We ran harmonic transition-state theory on r2SCAN+rVV10//rev-vdW-DF2 on the elementary step AlH₂(CH₂CHCH₂)* + * → AlH₂* + CH₂CHCH₂* on Al-terminated NiAl(100) (remark: the same calculation in rev-vdW-DF2 missed its lab check on barriers; the saddle has no imaginary mode on a rigid slab; the barrier may be too low, as DFT didn't follow the whole path) and found that its log10 of the forward rate constant in s⁻¹ (200 °C) is 9.6, its log10 of the forward rate constant in s⁻¹ (300 °C) is 10.2, its log10 of the forward rate constant in s⁻¹ (400 °C) is 10.6, its log10 of the backward rate constant in s⁻¹ (300 °C, per site at unit coverages) is 6.1 and its log10 of the reaction probability per collision from the gas (300 °C) is 0.0.
We ran harmonic transition-state theory on optB88-vdW//rev-vdW-DF2 on Ru(acac)3* → Ru(acac)2* + acac* on B-precovered Ru(10-15) (10.6 B/nm²) (1.69 nm² cell, acac: acetylacetonate) (remark: the same calculation in rev-vdW-DF2 missed its lab check on clean surfaces' barriers; the surface itself rearranges; the program warned about an electronic state; the search may have missed a lower arrangement of the layer; DFT didn't follow the whole path; may be too fast, as any rise to the separated fragments isn't counted) and found that its log10 of the forward rate constant in s⁻¹ (200 °C) is 6.7, its log10 of the forward rate constant in s⁻¹ (300 °C) is 8.0 and its log10 of the forward rate constant in s⁻¹ (400 °C) is 8.9.
When SiH₃Cl* → SiH₂Cl* + H* on Ru/Si-terminated RuSi(110) (CsCl-type) with 7.2 Cl per nm² already adsorbed (0.97 nm² of surface per periodic cell) is calculated with harmonic transition-state theory on r2SCAN+rVV10//rev-vdW-DF2 (remark: the same calculation in rev-vdW-DF2 missed its lab check on clean surfaces' barriers; the layer rearranges into a higher form than its reference, and a lower one may exist; the surface itself rearranges), the log10 of the forward rate constant in s⁻¹ (200 °C) is 9.4, the log10 of the forward rate constant in s⁻¹ (300 °C) is 10.0 and the log10 of the forward rate constant in s⁻¹ (400 °C) is 10.5.
When the reaction Rh(hfac)(CO)2* → Rh(CO)2* + hfac* on Rh(211) precovered with 5.6 CH3 per nm² (1.78 nm² cell, hfac: hexafluoroacetylacetonate) is calculated with harmonic transition-state theory on optB88-vdW//rev-vdW-DF2 (remark: the same calculation in rev-vdW-DF2 missed its lab check on clean surfaces' barriers; a lower path may have been missed; only an estimate, as no saddle converged; may be too fast, as any rise to the separated fragments isn't counted; DFT didn't follow the whole path), the log10 of the forward rate constant in s⁻¹ (200 °C) is 3.2, the log10 of the forward rate constant in s⁻¹ (300 °C) is 4.7, the log10 of the forward rate constant in s⁻¹ (400 °C) is 5.8 and the log10 of the reaction probability per collision from the gas (300 °C, if the layer doesn't block it) is 0.0.
We ran harmonic transition-state theory on RPBE//rev-vdW-DF2 on the reaction ScBr3* → ScBr2* + Br* on Al/Sc-terminated Al3Sc(111) precovered with 10.3 Sc per nm² (1.16 nm² cell) (remark: an adsorbed state may be short-lived; it may split as it lands; may be too fast, as any rise to the separated fragments isn't counted) and found that its log10 of the forward rate constant in s⁻¹ (200 °C) is 7.5, its log10 of the forward rate constant in s⁻¹ (300 °C) is 8.4 and its log10 of the forward rate constant in s⁻¹ (400 °C) is 9.0.
When the dissociation of adsorbed Si₂Cl₆ into adsorbed SiCl₂SiCl₃ and adsorbed Cl on the Si-terminated (110) surface of Mo₃Si precovered with 7.4 Cl per nm² (1.35 nm² of surface per periodic cell) is calculated with harmonic transition-state theory on rev-vdW-DF2 (remark: this method missed its lab check on clean surfaces' barriers; the barrier may be too high, as the path starts above the reactants' lowest state; the layer rearranges into a higher form than its reference, and a lower one may exist; may be too fast, as any rise to the separated fragments isn't counted), the log10 of the forward rate constant in s⁻¹ (200 °C) is -11.2, the log10 of the forward rate constant in s⁻¹ (300 °C) is -7.2, the log10 of the forward rate constant in s⁻¹ (400 °C) is -4.4 and the log10 of the reaction probability per collision from the gas (300 °C, if the layer doesn't block it) is -20.6.
When the reaction Ir(acac)3* + O* → Ir(CH3C(O)CC(CH3)O)(acac)2* + OH* on Ir(211) precovered with 5.5 O per nm² (1.82 nm² cell, acac: acetylacetonate) is calculated with harmonic transition-state theory on optB88-vdW//rev-vdW-DF2 (remark: the same calculation in rev-vdW-DF2 missed its lab check on clean surfaces' barriers; the layer rearranges into a higher form than its reference, and a lower one may exist; the search may have missed a lower arrangement of the layer; may be too fast, as any rise to the separated fragments isn't counted), the log10 of the forward rate constant in s⁻¹ (200 °C, per site at unit coverages) is 4.0, the log10 of the forward rate constant in s⁻¹ (300 °C, per site at unit coverages) is 5.7 and the log10 of the forward rate constant in s⁻¹ (400 °C, per site at unit coverages) is 6.9.
We ran harmonic transition-state theory on RPBE//rev-vdW-DF2 on the dissociation of adsorbed SiFI₂ into adsorbed SiFI and I on the Co/Si-terminated CoSi₂(110) surface and found that its log10 of the forward rate constant in s⁻¹ (200 °C) is 12.1, its log10 of the forward rate constant in s⁻¹ (300 °C) is 12.2, its log10 of the forward rate constant in s⁻¹ (400 °C) is 12.2 and its log10 of the backward rate constant in s⁻¹ (300 °C, per site at unit coverages) is 10.3.
We ran harmonic transition-state theory on rev-vdW-DF2 on the reaction HI* → H* + I* on Si/Ti-terminated Ti5Si3(0001) (remark: this method missed its lab check on barriers; the program warned about an electronic state; the saddle is mainly another motion than the bond's breaking) and found that its log10 of the forward rate constant in s⁻¹ (200 °C) is 12.1, its log10 of the forward rate constant in s⁻¹ (300 °C) is 12.2, its log10 of the forward rate constant in s⁻¹ (400 °C) is 12.3, its log10 of the backward rate constant in s⁻¹ (300 °C, per site at unit coverages) is -16.9 and its log10 of the reaction probability per collision from the gas (300 °C) is 0.0.
We ran harmonic transition-state theory on rev-vdW-DF2 on the reaction SiClF3* → SiF3* + Cl* on Si-terminated HfSi(210) (axes b < c < a) (remark: this method missed its lab check on barriers) and found that its log10 of the forward rate constant in s⁻¹ (200 °C) is 10.5, its log10 of the forward rate constant in s⁻¹ (300 °C) is 10.8, its log10 of the forward rate constant in s⁻¹ (400 °C) is 11.0, its log10 of the backward rate constant in s⁻¹ (300 °C, per site at unit coverages) is -1.9 and its log10 of the reaction probability per collision from the gas (300 °C) is -1.7.
When AlH₂I* → AlH₂* + I* over the clean Al-terminated D023-ZrAl₃(110) surface is calculated with harmonic transition-state theory on rev-vdW-DF2 (remark: this method missed its lab check on barriers), the log10 of the forward rate constant in s⁻¹ (200 °C) is 11.4, the log10 of the forward rate constant in s⁻¹ (300 °C) is 11.7, the log10 of the forward rate constant in s⁻¹ (400 °C) is 11.8, the log10 of the backward rate constant in s⁻¹ (300 °C, per site at unit coverages) is 11.2 and the log10 of the reaction probability per collision from the gas (300 °C) is 0.0.
When the conversion of adsorbed CH₂CHCHO and adsorbed oxygen into adsorbed CH₂CHCO and adsorbed OH on Ni(111) is calculated with harmonic transition-state theory on r2SCAN+rVV10//rev-vdW-DF2 (remark: the same calculation in rev-vdW-DF2 missed its lab check on barriers), the log10 of the forward rate constant in s⁻¹ (200 °C, per site at unit coverages) is -0.1, the log10 of the forward rate constant in s⁻¹ (300 °C, per site at unit coverages) is 2.3, the log10 of the forward rate constant in s⁻¹ (400 °C, per site at unit coverages) is 3.9 and the log10 of the backward rate constant in s⁻¹ (300 °C, per site at unit coverages) is 2.4.
When SiHCl₃* dissociation to SiCl₃* + H* on the (10-12) face of Si-terminated NbSi₂ carrying 7.8 CH₃ per nm² (1.53 nm² of surface per periodic cell) is calculated with harmonic transition-state theory on optB88-vdW//rev-vdW-DF2 (remark: the same calculation in rev-vdW-DF2 missed its lab check on clean surfaces' barriers; the surface itself rearranges; the layer rearranges into a higher form than its reference, and a lower one may exist; may include a further rebuilding of the surface; the saddle is mainly another motion than the bond's breaking; may be too fast, as any rise to the separated fragments isn't counted), the log10 of the forward rate constant in s⁻¹ (200 °C) is -1.1, the log10 of the forward rate constant in s⁻¹ (300 °C) is 1.2, the log10 of the forward rate constant in s⁻¹ (400 °C) is 2.8 and the log10 of the reaction probability per collision from the gas (300 °C, if the layer doesn't block it) is -10.7.
When the Al(C₂H₅)₃Cl* fragmentation step giving Al(C₂H₅)₂Cl* + C₂H₅* on a RuAl(110) slab with an Al/Ru mixed termination is calculated with harmonic transition-state theory on r2SCAN+rVV10//rev-vdW-DF2 (remark: the same calculation in rev-vdW-DF2 missed its lab check on barriers; a bond is so stretched that an adsorbate may be little more than its pieces; the slab's lower magnetic state isn't used), the log10 of the forward rate constant in s⁻¹ (200 °C) is 6.7, the log10 of the forward rate constant in s⁻¹ (300 °C) is 7.8 and the log10 of the forward rate constant in s⁻¹ (400 °C) is 8.5.
We ran harmonic transition-state theory on rev-vdW-DF2 on the reaction Al(C2H5)(Cp)* → Al(C2H5)* + (Cp)* on Al/Cu-terminated θ-CuAl2(101) (remark: this method missed its lab check on barriers) and found that its log10 of the forward rate constant in s⁻¹ (200 °C) is 10.8, its log10 of the forward rate constant in s⁻¹ (300 °C) is 11.1, its log10 of the forward rate constant in s⁻¹ (400 °C) is 11.4 and its log10 of the backward rate constant in s⁻¹ (300 °C, per site at unit coverages) is 10.0.
We ran harmonic transition-state theory on r2SCAN+rVV10//rev-vdW-DF2 on the dissociation of adsorbed CH₃OH to adsorbed CH₃ and OH on the Mo(110) surface with C₆H₆ preadsorbed at a coverage of 1.7 nm⁻² (1.75 nm² of surface per periodic cell) (remark: the same calculation in rev-vdW-DF2 missed its lab check on clean surfaces' barriers; the program warned about an electronic state) and found that its log10 of the forward rate constant in s⁻¹ (200 °C) is 4.7, its log10 of the forward rate constant in s⁻¹ (300 °C) is 6.3, its log10 of the forward rate constant in s⁻¹ (400 °C) is 7.5 and its log10 of the backward rate constant in s⁻¹ (300 °C, per site at unit coverages) is -12.2.